First-principles data

Formula  Case  Method  Remark  Angle between the chain axis and the surface normal [degrees]
unmodified ZrO2(001) in the monoclinic phase  ordered monolayer of the phosphonic acid C8H19O3P (R-PO(OH)2 → RPO3H* + H*, R = octyl, H* on a surface anion), 3.73 × 10¹⁴ molecules/cm², 1 per cell  rev-vdW-DF2  this kind of calculation missed its lab check; such tilts were far too large  47